Relaxed structures from a DFT study of Ru on Ga's site in Ga7AlAs8 (F-43m)

They can include metastable forms and reference structures, such as a clean host or a free molecule. Learned potentials proposed many of the starting structures, and made any amorphous part.

A periodic cell (Al4As32Ga27Ru, charge -1), relaxed in DD-RSH-CAM:
64
Lattice="0 11.3396 0 -11.3396 0 0 0 0 11.3396" pbc="T T T"
Ga -2.789 2.761 0.014
Al -0.016 5.656 0.011
Ga -2.829 8.51 0.001
Ga -8.579 8.55 0.015
Al -5.684 11.324 0.011
As -1.35 1.23 1.347
As -10.11 9.989 1.349
As -7.106 1.405 1.409
As -9.934 4.235 1.409
As -4.242 4.226 1.404
As -7.113 7.098 1.404
As -1.43 7.07 1.425
As -4.27 9.91 1.425
Ga -5.679 2.821 2.825
Ga -0.018 2.762 2.786
Ga -8.518 5.661 2.825
Ga -2.844 5.651 2.838
Ga -5.689 8.496 2.838
Ga -0.007 8.504 2.832
Ga -8.578 11.321 2.786
Ga -2.834 11.333 2.831
As -4.249 1.417 4.243
As -1.409 4.227 4.237
As -7.087 4.253 4.246
As -9.922 7.091 4.244
As -7.113 9.931 4.237
As -9.939 1.401 4.268
As -4.269 7.071 4.265
As -1.431 9.909 4.266
Ga -5.658 0.006 5.654
Ga -8.508 2.832 5.662
Ga -2.832 2.823 5.673
Ga -11.334 5.682 5.654
Al -5.681 5.659 5.676
Ga -8.517 8.508 5.673
Ga -2.844 8.496 5.685
Al -0.016 11.324 5.678
As -7.064 1.422 7.06
As -1.415 1.406 7.098
As -9.918 4.276 7.06
As -4.251 4.254 7.083
As -7.086 7.089 7.083
As -1.409 7.098 7.109
As -9.934 9.925 7.098
As -4.242 9.931 7.11
Ga -8.483 0.019 8.477
Ga -5.666 2.832 8.504
Ga -11.321 2.858 8.476
Ga -8.508 5.674 8.504
Ga -2.831 5.662 8.514
Ga -5.678 8.509 8.515
Ga -0.017 8.551 8.573
Ga -2.789 11.323 8.573
As -9.841 1.5 9.829
As -4.271 1.4 9.935
As -1.414 4.235 9.93
As -7.066 4.274 9.915
As -9.939 7.068 9.935
As -4.245 7.095 9.919
As -7.105 9.926 9.93
As -1.344 9.996 10.102
Ru -11.229 0.109 11.233
Ga -8.486 2.854 11.314
Ga -5.657 5.682 11.329

A periodic cell (Al4As32Ga27Ru, charge -2, net moment 3 μB), relaxed in DD-RSH-CAM:
64
Lattice="0 11.3396 0 -11.3396 0 0 0 0 11.3396" pbc="T T T"
Ga -2.823 2.816 0.038
Al -0.008 5.659 0.002
Ga -8.524 8.517 0.037
Al -5.681 11.332 0.002
Ru -0.005 11.334 0.001
As -7.098 1.412 1.412
As -1.399 1.402 1.395
As -9.927 4.242 1.412
As -4.259 4.266 1.413
As -7.074 7.081 1.413
As -1.406 7.104 1.402
As -9.938 9.94 1.395
As -4.236 9.934 1.402
Ga -2.816 0.048 2.811
Ga -5.671 2.829 2.823
Ga -0.042 2.816 2.818
Ga -8.511 5.668 2.823
Ga -2.826 5.686 2.82
Ga -11.292 8.524 2.812
Ga -5.654 8.514 2.82
Ga -8.524 11.298 2.818
As -9.937 1.403 4.247
As -1.407 9.933 4.232
As -4.261 1.417 4.257
As -7.091 4.248 4.25
As -1.417 4.267 4.253
As -9.923 7.079 4.257
As -4.263 7.077 4.258
As -7.073 9.922 4.253
Ga -5.673 0.008 5.668
Ga -8.518 2.822 5.666
Ga -2.827 2.829 5.666
Ga -11.331 5.667 5.668
Al -5.679 5.66 5.675
Ga -8.511 8.513 5.667
Ga -2.825 8.515 5.65
Al -0.007 11.333 5.676
As -7.088 1.413 7.084
As -1.417 1.413 7.095
As -4.254 4.248 7.087
As -9.927 4.253 7.084
As -7.091 7.086 7.087
As -1.416 7.082 7.069
As -9.928 9.923 7.095
As -4.258 9.923 7.069
Ga -8.53 0.041 8.524
Ga -11.298 2.81 8.524
Ga -5.67 2.823 8.514
Ga -8.517 5.67 8.514
Ga -2.827 5.669 8.506
Ga -5.671 8.512 8.506
Ga -0.042 8.516 8.521
Ga -2.823 11.297 8.521
As -9.948 1.391 9.945
As -4.251 1.403 9.933
As -1.417 4.24 9.921
As -7.088 4.253 9.925
As -9.937 7.088 9.934
As -4.261 7.079 9.918
As -7.1 9.923 9.922
As -1.4 9.94 9.935
Ga -8.529 2.811 11.295
Ga -5.672 5.668 11.328
Ga -2.817 8.523 11.288

A periodic cell (Al4As32Ga27Ru, charge -3, net moment 2 μB), relaxed in DD-RSH-CAM:
64
Lattice="0 11.3396 0 -11.3396 0 0 0 0 11.3396" pbc="T T T"
Al -0.015 5.658 0.01
Al -5.682 11.325 0.01
Ga -2.8 2.777 0.067
Ga -8.563 8.539 0.067
As -1.345 1.304 1.341
As -10.035 9.995 1.342
As -7.106 1.402 1.423
As -9.938 4.235 1.423
As -4.256 4.258 1.408
As -7.081 7.083 1.407
As -1.412 7.109 1.407
As -4.231 9.928 1.407
Ga -2.805 0.06 2.801
Ga -5.677 2.828 2.829
Ga -0.071 2.779 2.796
Ga -8.512 5.663 2.828
Ga -2.825 5.676 2.82
Ga -11.28 8.534 2.801
Ga -5.663 8.515 2.82
Ga -8.561 11.269 2.797
As -9.945 1.396 4.243
As -1.411 9.929 4.227
As -4.261 1.421 4.257
As -7.099 4.242 4.259
As -1.412 4.26 4.253
As -9.918 7.079 4.258
As -4.259 7.08 4.256
As -7.08 9.928 4.252
Ga -5.669 0.015 5.664
Ga -8.528 2.811 5.671
Ga -2.834 2.828 5.672
Ga -11.325 5.671 5.664
Al -5.678 5.661 5.672
Ga -8.511 8.507 5.673
Ga -2.824 8.516 5.659
Al -0.015 11.326 5.677
As -7.086 1.409 7.083
As -1.429 1.401 7.101
As -4.264 4.244 7.093
As -9.931 4.254 7.082
As -7.095 7.075 7.092
As -1.411 7.083 7.076
As -9.94 9.911 7.1
As -4.256 9.929 7.076
Ga -8.52 0.021 8.513
Ga -11.317 2.82 8.513
Ga -5.674 2.813 8.523
Ga -8.527 5.665 8.523
Ga -2.832 5.663 8.508
Ga -5.678 8.509 8.507
Ga -0.071 8.538 8.559
Ga -2.801 11.268 8.559
As -4.249 1.396 9.941
As -9.873 1.466 9.869
As -1.428 4.233 9.933
As -7.084 4.256 9.927
As -9.945 7.09 9.941
As -4.263 7.079 9.912
As -7.106 9.912 9.935
As -1.345 9.994 10.032
Ru -11.233 0.106 11.23
Ga -8.517 2.823 11.311
Ga -5.668 5.671 11.322
Ga -2.806 8.534 11.274

A periodic cell (Al4As32Ga27Ru, charge -1, net moment 2 μB), relaxed in DD-RSH-CAM:
64
Lattice="0 11.3396 0 -11.3396 0 0 0 0 11.3396" pbc="T T T"
Ga -2.864 2.858 0.004
Al -0.012 5.657 0.004
Ga -8.482 8.476 0.005
Al -5.682 11.329 0.004
Ru -11.326 0.013 0.052
As -1.47 1.39 1.344
As -9.948 9.87 1.346
As -7.103 1.412 1.403
As -9.928 4.237 1.402
As -4.273 4.274 1.423
As -7.066 7.066 1.423
As -1.414 7.085 1.417
As -4.256 9.925 1.417
Ga -2.841 0.029 2.821
Ga -5.68 2.826 2.826
Ga -0.033 2.794 2.784
Ga -8.514 5.659 2.826
Ga -2.833 5.674 2.837
Ga -11.31 8.499 2.821
Ga -5.666 8.505 2.837
Ga -8.545 11.306 2.786
As -9.947 1.392 4.231
As -1.411 4.244 4.245
As -7.096 9.928 4.246
As -1.411 9.929 4.225
As -4.265 1.418 4.259
As -7.088 4.251 4.25
As -9.921 7.074 4.259
As -4.255 7.085 4.27
Ga -8.521 2.82 5.648
Ga -5.67 0.006 5.673
Ga -2.83 2.827 5.668
Ga -11.333 5.669 5.673
Al -5.675 5.664 5.673
Ga -8.514 8.51 5.669
Ga -2.819 8.52 5.664
Al -0.012 11.328 5.668
As -7.092 1.418 7.074
As -1.404 1.419 7.091
As -9.922 4.248 7.074
As -4.249 4.256 7.082
As -7.083 7.09 7.082
As -1.404 7.109 7.099
As -9.922 9.936 7.091
As -4.231 9.935 7.098
Ga -8.515 0.037 8.518
Ga -11.303 2.824 8.518
Ga -5.672 2.829 8.495
Ga -8.512 5.669 8.495
Ga -2.826 5.676 8.504
Ga -5.664 8.514 8.504
Ga -2.797 0.004 8.552
Ga -11.336 8.544 8.553
As -9.954 1.386 9.934
As -4.27 1.412 9.931
As -1.415 4.249 9.916
As -7.088 4.253 9.907
As -9.929 7.07 9.933
As -4.246 7.094 9.919
As -7.091 9.925 9.916
As -1.36 9.982 10.027
Ga -8.521 2.818 11.293
Ga -5.67 5.67 11.319
Ga -2.823 8.518 11.333

A periodic cell (Al4As32Ga27Ru, net moment 1 μB), relaxed in HSE06 with forces of up to 0.11 eV/Å left:
64
Lattice="0 11.3396 0 -11.3396 0 0 0 0 11.3396" pbc="T T T"
Al -0.009 5.668 0.012
Ga -2.86 8.484 0.019
Al -5.676 11.335 0.012
As -1.379 1.324 1.37
As -7.087 1.429 1.41
As -4.245 4.241 1.416
As -9.914 4.257 1.41
As -7.103 7.099 1.416
As -1.43 7.078 1.426
As -4.266 9.914 1.426
As -10.019 9.964 1.37
Ga -8.534 0.027 2.808
Ga -11.317 2.809 2.808
Ga -5.665 2.83 2.841
Ga -8.514 5.679 2.841
Ga -2.842 5.665 2.844
Ga -5.679 8.502 2.844
Ga -0.015 8.507 2.831
Ga -2.837 11.329 2.831
As -1.415 4.233 4.245
As -7.088 4.256 4.244
As -7.111 9.929 4.245
As -9.931 1.413 4.271
As -4.242 1.413 4.25
As -9.931 7.102 4.25
As -4.266 7.078 4.266
As -1.42 9.924 4.255
Ga -5.673 0.017 5.667
Ga -8.501 2.843 5.669
Ga -2.831 2.822 5.679
Ga -11.327 5.671 5.667
Al -5.682 5.662 5.677
Ga -8.522 8.513 5.679
Ga -2.838 8.505 5.664
Al -0.009 11.335 5.682
As -7.085 1.425 7.082
As -1.405 1.419 7.107
As -9.918 4.259 7.082
As -4.244 4.257 7.083
As -7.087 7.099 7.083
As -1.417 7.098 7.096
As -9.925 9.939 7.107
As -4.246 9.926 7.096
Ga -8.501 0.026 8.512
Ga -2.822 0.015 8.54
Ga -11.317 2.842 8.513
Ga -5.67 2.842 8.495
Ga -8.502 5.674 8.495
Ga -2.835 5.669 8.51
Ga -11.329 8.522 8.54
Ga -5.675 8.509 8.51
As -9.921 1.422 9.948
As -4.276 1.419 9.93
As -7.079 4.265 9.914
As -1.41 4.252 9.922
As -9.925 7.068 9.93
As -4.261 7.083 9.923
As -7.092 9.934 9.922
As -1.408 9.936 10.03
Ru 0.001 0.005 11.304
Ga -2.817 2.813 11.322
Ga -8.491 2.853 11.324
Ga -5.673 5.671 11.333
Ga -8.531 8.526 11.321

A periodic cell (Al4As32Ga27Ru, net moment 1 μB), relaxed in DD-RSH-CAM with forces of up to 0.12 eV/Å left:
64
Lattice="0 11.3396 0 -11.3396 0 0 0 0 11.3396" pbc="T T T"
Al -0.005 5.663 0.012
Ga -2.86 8.475 0.02
Al -5.672 11.33 0.012
As -1.371 1.319 1.366
As -7.078 1.423 1.406
As -4.239 4.235 1.415
As -9.912 4.258 1.406
As -7.1 7.096 1.415
As -1.422 7.07 1.424
As -4.265 9.913 1.424
As -10.017 9.964 1.366
Ga -8.532 0.024 2.806
Ga -11.311 2.804 2.806
Ga -5.659 2.826 2.841
Ga -8.51 5.676 2.841
Ga -2.837 5.66 2.844
Ga -5.675 8.498 2.845
Ga -0.01 8.505 2.829
Ga -2.83 11.325 2.829
As -4.235 1.408 4.249
As -1.41 4.227 4.243
As -7.08 4.255 4.247
As -9.928 7.1 4.249
As -7.109 9.926 4.243
As -9.93 1.405 4.275
As -4.265 7.07 4.269
As -1.413 9.923 4.258
Ga -5.669 0.013 5.666
Ga -8.497 2.838 5.669
Ga -2.824 2.816 5.68
Ga -11.323 5.667 5.666
Al -5.678 5.658 5.677
Ga -8.519 8.511 5.68
Ga -2.834 8.501 5.664
Al -0.005 11.33 5.683
As -7.081 1.421 7.082
As -1.395 1.411 7.107
As -9.915 4.254 7.082
As -4.242 4.255 7.078
As -7.08 7.093 7.079
As -1.413 7.094 7.095
As -9.924 9.941 7.107
As -4.242 9.923 7.095
Ga -8.5 0.028 8.517
Ga -2.816 0.009 8.542
Ga -11.308 2.835 8.517
Ga -5.665 2.837 8.495
Ga -8.499 5.671 8.495
Ga -2.83 5.664 8.508
Ga -11.327 8.519 8.542
Ga -5.671 8.506 8.509
As -4.275 1.411 9.934
As -7.073 4.262 9.912
As -1.402 4.251 9.924
As -9.925 7.061 9.934
As -4.258 7.077 9.921
As -7.084 9.934 9.924
As -9.919 1.416 9.959
As -1.408 9.928 10.034
Ga -2.811 2.808 11.321
Ga -8.485 2.851 11.322
Ga -5.669 5.666 11.334
Ga -8.528 8.525 11.321
Ru -0.002 11.334 11.303
